Task: estimate the RPA@r²SCAN result for In2S2BrI in Cm, No. 8.
Answer: formation energy -0.84 eV/atom